First-principles data

[PBEsol] CuGaSiSe4 (#82), zinc incorporated on the gallium sublattice, 1 out of 5: substitution energy = 0.61 eV
[r2SCAN] Ge7C (P-43m), neutral C vacancy, 32-atom cell, C-rich: defect formation energy = 0.15 eV
[r2SCAN] Cu3Au-type MnPt3, palladium incorporated on the manganese sublattice, 1 out of 8 (remark: doubtful): substitution energy = 2.03 eV
[PET-OMat-S (machine-learned potential)] Y2PtZn3 (#25), cadmium incorporated on the zinc sublattice (next to 2 Pt and 1 Zn), 1 out of 24: substitution energy = 0.56 eV
[MACE-MPA-0 (machine-learned potential)] TiMoCN (P63mc), S substituting for N, 1 in 8: substitution energy = 1.16 eV
[LDA] La5B2N4O2 (#2), neutral oxygen vacancy, 26-atom supercell, elemental reference states (remark: doubtful: it includes the strain energy of another functional's geometry): defect formation energy = 6.52 eV
[r2SCAN] Co2Zr2TiGe4 (#8): density = 7.508 g/cm³, mean distance to the nearest neighbour = 2.433 Å, lattice constant a = 10.11 Å, lattice constant b = 3.929 Å, lattice constant c = 7.573 Å, β of the conventional cell = 110.1 °
[r2SCAN] AcAt3, (0001) film, about 12 Å thick, with Cl for the outermost At: theoretical smallest direct gap = 2.596 eV
[r2SCAN+SOC] MgZrPd (#157), tantalum incorporated on the zirconium sublattice, 1 out of 9: density of states within about 0.4 eV of the Fermi level = 0.805 states/eV per atom
[HSE06] BaPdO3 (C2/m), (010) surface, 8.4 Å film: ionization energy = 6.09 eV
[DD-RSH-CAM] ordered CdS0.125Te0.875 (#38): theoretical widest gap near the Fermi level = 1.568 eV, theoretical gap between filled and empty levels = 1.568 eV
[PBEsol] bismuth orthoborate (#14), phosphorus incorporated on the oxygen sublattice (site 1 of 3), 1 out of 24: substitution energy = 5.87 eV
[HSE06] ZrNiSi2 (#63), (001) face, film 7.6 angstroms in thickness: density of states within about 0.2 eV of the Fermi level = 0.301 states/eV per atom
[HSE06] Hf4Fe (I4/m), (100) surface, 7.7 Å film: work function = 3.49 eV
[r2SCAN] Ti2PtAl3 (#194): net moment = 0.40 μB/atom
[HSE06] AgP2VS6, antimony incorporated on the phosphorus sublattice in a sheet, 1 out of 4 (remark: not the ground state; doubtful): electron affinity = 5.11 eV
[PBEsol] ordered Ba0.5Sr0.5PtSn3 (#38): volume = 26.1 Å³/atom
[r2SCAN] ordered CdS0.5Se0.5 (#25): theoretical widest gap near the Fermi level = 1.181 eV, theoretical gap between filled and empty levels = 1.181 eV
[MACE-MPA-0 (machine-learned potential)] ordered AgCuCdSn0.5Ge0.5Se4 (#5): energy of formation = -0.35 eV/atom
[PBEsol] CoPtNiAl (#160), (11-20) face, film 8.1 angstroms in thickness: work function = 4.68 eV
[r2SCAN] WFe4Al (#216), neutral antisite aluminum on the tungsten sublattice, simulation box of 24 atoms: mean outward shift of the defect site's first shell of neighbours = 0.002 Å, largest shift of a host atom = 0.013 Å
[r2SCAN] barium triselenide (#7), neutral barium vacancy, Se-rich environment, 32 atoms per supercell (remark: doubtful: it relaxed to a cell whose proportions differ from the given one's by over 8%): defect formation energy = 1.59 eV
[HSE06] Sc3In3Ga2N8 (Cm), neutral N vacancy (site 5 of 8), 48-atom cell, from the pure elements (remark: doubtful: it includes the strain energy of another functional's geometry): defect formation energy = 2.74 eV
[r2SCAN] Zr3Ru2Sn3 (P-62m): lattice constant a = 7.489 Å, lattice constant c = 3.314 Å, density = 8.583 g/cm³, mean distance to the nearest neighbour = 2.830 Å, mean distance from Ru to its 9 nearest neighbours = 2.829 Å
[r2SCAN-L] SnSi2Ge3 (#6) (remark: doubtful: it includes the strain energy of another functional's geometry): energy of formation = 0.07 eV/atom
[PBEsol] Cu3NiTe4 (P-43m): energy of formation = -0.02 eV/atom
[r2SCAN+SOC] TiRhPtZn (#119), (100) face, film 8.0 angstroms in thickness: work function = 4.63 eV
[r2SCAN+D3(BJ)-ATM] NbV2C (Cmcm), (010) surface, 4.4 Å film: theoretical band gap = 0.00 eV
[AM05] elpasolite Rb2NaAlF6 (#225), lead incorporated on the aluminum sublattice, 1 out of 4 (remark: doubtful: it includes the strain energy of another functional's geometry): substitution energy = 7.08 eV
[r2SCAN] PdSn4 (#125): lattice constant a = 6.484 Å, lattice constant c = 5.742 Å, density = 7.996 g/cm³, mean distance to the nearest neighbour = 2.813 Å, shortest distance between two atoms = 2.813 Å
[r2SCAN] MnNiSe2 (#164), (10-10) face, film 12.6 angstroms in thickness: surface energy = 0.54 J/m2
[HISS+SOC] ordered Mg0.5Hg0.5S, (010)-oriented film, ~9 Å thick, indexed on the ordered crystal's axes, outermost Hg replaced by Cd: electron affinity = 4.08 eV